DFT results

[r2SCAN meta-GGA] monoclinic gallium oxide, nitrogen incorporated on the oxygen sublattice adjacent to nitrogen incorporated on the oxygen sublattice, charge 0, on the O site with 3 Ga at 1.84 to 1.94 Å, atom: Ga with 3 O at 1.84 to 1.87 Å and 1 N at 1.94 Å, 1.9 Å from the defect: ground-state Bader charge of Ga = 1.83 e, change in Ga Bader charge relative to the perfect crystal = -0.08 e
[r2SCAN meta-GGA] zinc-blende gallium arsenide (F4̄3m, No. 216), silicon incorporated on the arsenic sublattice adjacent to nitrogen incorporated on the arsenic sublattice, charge -1: q_Bader(Ga) for one atom 4.2 Å from the defect center (higher of 2 distinct values at this distance) = 0.66 e, atoms-in-molecules (AIM) charge of one arsenic atom 4.3 Å from the defect's center = -0.68 e, average partial charge from Bader analysis of 2 arsenic atoms 4.5 Å away from the defect center = -0.67 e, average partial charge from Bader analysis of 3 arsenic atoms 5.1 Å away from the defect center = -0.68 e, atoms-in-molecules (AIM) charge of one arsenic atom 5.8 Å from the defect's center = -0.68 e
[r2SCAN on r2SCAN+rVV10 geometries] bare Mo(110) surface, Ga atom (bonded to 3 C, and to 3 Mo of the surface) of intact adsorbed GaEt3, coverage 0.89 per nm² (remark: at best metastable, as a reacted form is lower): ground-state Bader charge of Ga = 0.80 e, final-state Bader charge of Ga, including the core-hole charge = 0.83 e, Bader electrons gained by the adsorbate upon core-hole creation (overestimates the charge transfer) = 0.83
[r2SCAN on r2SCAN+rVV10 geometries] amorphous InGaZnO4 with 6.9 OH per nm², surface Ga atom (bonded to 3 O, and to O of the adsorbate; 1.3 Å below the adsorbate-free surface's top heavy atom) beside intact adsorbed hexafluoroacetylacetone (enol), coverage 0.86 per nm² (remark: one small patch, and a learned potential made the glass; the surface is metastable, as it has a lower form; at best metastable, as a reacted form is lower; a bond of the surface opens): ground-state Bader charge of Ga = 1.91 e, final-state Bader charge of Ga, including the core-hole charge = 2.30 e
[r2SCAN meta-GGA] hexagonal gallium nitride, arsenic incorporated on the nitrogen sublattice adjacent to arsenic incorporated on the nitrogen sublattice, charge 0: average partial charge from Bader analysis of 2 gallium atoms 3.7 Å away from the defect center = 1.40 e, average partial charge from Bader analysis of 5 nitrogen atoms 4.3 Å away from the defect center = -1.61 e
[r2SCAN meta-GGA] gallium interstitial in amorphous Ta₃₆Si₁₄N₅₀, relaxed from the largest voids, mean over sites (remark: a learned potential made the glass): QB(Ga) at the TS of the lowest-Ea hop = 1.07 e, Ga Bader volume in the transition state for the lowest-barrier migration hop = 11.5 Å^3, magnetic moment of Ga at the easiest hop's saddle = 0.0 Bohr magnetons, distance from Ga to its nearest atom at the easiest hop's saddle = 1.88 angstrom
[r2SCAN meta-GGA] CuAu-I ordered InGaAs₂, sulfur incorporated on the arsenic sublattice, In and Ga in alternate (001) planes (the real alloy is mostly random), charge +1: average partial charge from Bader analysis of 2 gallium atoms 2.5 Å away from the defect center = 0.76 e, average partial charge from Bader analysis of 2 indium atoms 2.7 Å away from the defect center = 0.79 e, average partial charge from Bader analysis of 4 arsenic atoms 4.0 Å away from the defect center = -0.69 e, average partial charge from Bader analysis of 4 arsenic atoms 4.1 Å away from the defect center = -0.69 e, average partial charge from Bader analysis of 3 arsenic atoms 4.3 Å away from the defect center = -0.69 e
[r2SCAN meta-GGA] NiSi (Pnma), Ga migration by the interstitial mechanism, axes b < a < c: Bader charge on Ga in the most stable configuration = 0.39 e, m_Ga, lowest-energy state = 0.0 Bohr magnetons, relaxation volume in the lowest-energy state = 20.7 Å^3, shortest Ga-Ni distance in the lowest-energy state = 2.38 angstrom, shortest Ga-Si distance in the lowest-energy state = 2.44 angstrom